Crystal, Space group, Case, Theory, RPA adsorption energy of CO [eV]
Rh2In3Sb, Pn-3m, (100) surface, "RPA, on RPBE's structures", -1.37
GaPt(10-10) surface, P63/mmc, sites: 2, "RPA, on RPBE's structures", -0.13